Calculated properties

Within GGA-PBEsol, a (110) film of AlCuNiTi (≈8 Å thick, Al → Co substitution at the outermost Al sites) is found to have an electronic density of states near the Fermi level (within about 0.2 eV) of 0.844 states/eV per atom, a spin polarization near EF of -12.37 % and a maximum atom-resolved spin moment of 0.486 μB.
The (100) surface of Ga4Ca (I4/mmm) (d_slab = 13.0 Å) was studied in HSE, where its electronic density of states near the Fermi level (within about 0.2 eV) equals 0.226 states/eV per atom.
The (100) surface of In4SbSe3 (I4/mmm) (d_slab = 14.7 Å) was studied in HSE, where its electronic density of states near the Fermi level (within about 0.2 eV) equals 0.310 states/eV per atom.
Within rMS-RPBEl, a (0001) film of Al (film thickness ~14 Å) (remark: doubtful) is found to have an electronic density of states near the Fermi level (within about 0.2 eV) of 0.419 states/eV per atom.
Within DFT-LDA, the (110) surface of AlRu2Mo (P4/mmm) (d_slab = 8.4 Å) is found to have an electronic density of states near the Fermi level (within about 0.2 eV) of 0.801 states/eV per atom.
VNb3 (Fm-3m) was studied in optB88-vdW, where its electronic density of states near the Fermi level (within about 0.2 eV) equals 1.677 states/eV per atom and its average electron speed at the Fermi level equals 4.291 10⁵ m/s.
Within r²SCAN, the (11-20) surface of AlCuTi (P-6m2) (d_slab = 10.5 Å) is found to have an electronic density of states near the Fermi level (within about 0.2 eV) of 0.896 states/eV per atom.
Within GGA-PBEsol, the (10-11) surface of Ni3Sn2 (R-3m) (4.4 Å film) is found to have an electronic density of states near the Fermi level (within about 0.2 eV) of 1.050 states/eV per atom.
Within PBEsol+D4, the (100) surface of BiUTe (P4/nmm) (d_slab = 4.3 Å) is found to have an electronic density of states near the Fermi level (within about 0.2 eV) of 2.600 states/eV per atom, a spin polarization near EF of 94.96 % and a maximum atom-resolved spin moment of 2.484 μB.
The (100) surface of In8Sn3 (C2/m) (15.3 Å film) was studied in GGA-PBEsol (remark: doubtful), where its electronic density of states near the Fermi level (within about 0.2 eV) equals 0.431 states/eV per atom.
The (110) surface of Rh5Cu (P4/mmm) (5.7 Å film) was studied in r²SCAN, where its electronic density of states near the Fermi level (within about 0.2 eV) equals 1.697 states/eV per atom.
Within HSE, the (11-20) surface of YZr3C2S2 (P3m1) (8.6 Å film) is found to have an electronic density of states near the Fermi level (within about 0.2 eV) of 0.307 states/eV per atom.
Within GGA-PBEsol, a (10-10) film of Ca2Ag (about 7 Å thick, with Sr for the outermost Ca) is found to have an electronic density of states near the Fermi level (within about 0.2 eV) of 0.902 states/eV per atom.
The (100) surface of Fe4RhPd4 (I4/mmm) (7.9 Å film) was studied in BLYP, where its electronic density of states near the Fermi level (within about 0.2 eV) equals 1.114 states/eV per atom, its spin polarization near EF equals -59.66 % and its maximum atom-resolved spin moment equals 2.991 μB.
Within HSE, the (110) surface of YPtPdIn (F-43m) (4.7 Å film) is found to have an electronic density of states near the Fermi level (within about 0.2 eV) of 0.373 states/eV per atom.
The (100) surface of Ga2AgRhLa (P4/nmm) (d_slab = 8.6 Å) was studied in HSE, where its electronic density of states near the Fermi level (within about 0.2 eV) equals 0.513 states/eV per atom.
The (10-10) surface of PdCrP (P-62m) (d_slab = 5.5 Å) was studied in r²SCAN, where its electronic density of states near the Fermi level (within about 0.2 eV) equals 0.441 states/eV per atom, its spin polarization near EF equals 48.77 % and its maximum atom-resolved spin moment equals 3.574 μB.
dhcp FeH was studied in r²SCAN, where its electronic density of states near the Fermi level (within about 0.2 eV) equals 0.468 states/eV per atom, its spin polarization near EF equals -64.37 % and its maximum atom-resolved spin moment equals 2.621 μB.
The (110) surface of Heusler SnCo2Ti (Fm-3m) (d_slab = 8.5 Å) was studied in GGA-PBEsol, where its electronic density of states near the Fermi level (within about 0.2 eV) equals 0.777 states/eV per atom and its maximum atom-resolved spin moment equals 0.671 μB.
Within DFT-LDA, the (110) surface of Au3Pd2La3 (Cmcm) (d_slab = 7.7 Å) is found to have an electronic density of states near the Fermi level (within about 0.2 eV) of 0.682 states/eV per atom.
Within MVS, the (110) surface of FeB-type TiB (d_slab = 8.1 Å) is found to have an electronic density of states near the Fermi level (within about 0.2 eV) of 0.512 states/eV per atom.
Within optB88-vdW, the (11-20) surface of WCo (R-3m) (5.4 Å film) is found to have an electronic density of states near the Fermi level (within about 0.2 eV) of 1.332 states/eV per atom, a spin polarization near EF of -17.76 % and a maximum atom-resolved spin moment of 0.709 μB.
The (010) surface of VMoW2O8 (Cmm2) (d_slab = 10.2 Å) was studied in r²SCAN, where its electronic density of states near the Fermi level (within about 0.2 eV) equals 0.246 states/eV per atom, its spin polarization near EF equals -0.57 % and its maximum atom-resolved spin moment equals 1.496 μB.
The (110) surface of GaZr3N (Cmcm) (d_slab = 6.4 Å) was studied in r2SCAN+D3(BJ)-ATM, where its electronic density of states near the Fermi level (within about 0.2 eV) equals 0.952 states/eV per atom.
Within HISS, the (101) surface of MoPt3Cu2 (P4/mmm) (10.7 Å film) is found to have an electronic density of states near the Fermi level (within about 0.2 eV) of 0.384 states/eV per atom.
The (100) surface of HfPd2Cu (I4/mmm) (5.9 Å film) was studied in r²SCAN, where its electronic density of states near the Fermi level (within about 0.2 eV) equals 0.979 states/eV per atom.
RhCa2 (Fm-3m) was studied in HSE, where its electronic density of states near the Fermi level (within about 0.2 eV) equals 0.636 states/eV per atom and its average electron speed at the Fermi level equals 5.003 10⁵ m/s.
Within vdW-DF-cx, TaTiSb (I4/mmm) is found to have an electronic density of states near the Fermi level (within about 0.2 eV) of 0.630 states/eV per atom.
The (10-10) surface of ScIrSn (P-62m) (13.0 Å film) was studied in HSE, where its electronic density of states near the Fermi level (within about 0.2 eV) equals 0.496 states/eV per atom.
The (10-10) surface of InZrSc (P63/mmc) (d_slab = 17.3 Å) was studied in HSE (remark: doubtful: the cells may differ in a second way, such as a distortion that only some of them made, so their differences needn't come from the stated change), where its electronic density of states near the Fermi level (within about 0.2 eV) equals 0.715 states/eV per atom.
The (10-10) surface of Ni3Nb2Si (P63/mmc) (d_slab = 12.5 Å) was studied in DFT-LDA, where its electronic density of states near the Fermi level (within about 0.2 eV) equals 1.407 states/eV per atom.
Within MS-B86bl, the (100) surface of Au2Sc2Mg (P4/mbm) (d_slab = 7.6 Å) is found to have an electronic density of states near the Fermi level (within about 0.2 eV) of 0.776 states/eV per atom.